Calculated properties

Formula, Symmetry, System, Theory, Remark, Result
tantalum monoarsenide, P-6m2, -, r²SCAN, -, formation energy per atom -0.6 eV per atom
TlInGa2N4, I-42m, -, HSE, -, theoretical bandgap 0.7 eV
Y5Sn3, P6_3/mcm, -, r²SCAN, the magnetic order is undecided, largest site-resolved magnetic moment 0.04 Bohr magnetons; magnetisation μ0M 0.02 T; unsigned degree of spin polarisation at EF 1 %; magnetic energy difference ΔE = E_other − EFM (lowest-energy other order) 0.0 meV per magnetic atom
V2O5, C2/m, -, r²SCAN+U+rVV10, -, E_exf 12.4 meV/Å^2; exfoliation energy excluding the vdW contribution 0.80 meV/Å^2
Cd15PbGe8Si8P32, P2, -, r²SCANh, -, theoretical bandgap 1.1 eV
Co2SbAs, P-6m2, (10-11) surface plane, r²SCAN, "on the second side of (10−11), nearest to Co", kinetic barrier to dissociative adsorption of H2 gas with the r2SCAN meta-GGA 0.04 eV
Ta5Ru6Sn, P2/m, -, r²SCAN, -, net spin moment 0.0 μ_B/atom
Bi3CuO6, P2/c, -, r²SCAN+U, -, theoretical min. direct gap 0.82 eV